Computed values

compound & case & theory & remark & result \\
\hline
As on the Ga site near the interface of Al2O3 on As-terminated GaAs(001) & distance 8.1 Å into GaAs from interface 2, As-terminated (001) lower face of GaAs meeting Al2O3, site coordinated by 4 As & HISS & one site in one model; the same calculation in HSE06 missed its lab check & thermodynamic charge-state transition energy (+2/+1) from the valence band top of GaAs 0.52 eV; thermodynamic charge-state transition energy (+1/0) from the valence band top of GaAs 0.90 eV \\
an As vacancy near the interface of HfO2 on GaAs(110) & 5.0 Å into the GaAs from interface 1, the upper (110) face of GaAs against HfO2, at a site bonded to 4 Ga & TASK & one site in one model; the defect moves or rebonds away from this site; the same calculation in HSE06 missed its lab check & thermodynamic charge-state transition energy (-1/-3) from the valence band top of GaAs 0.78 eV \\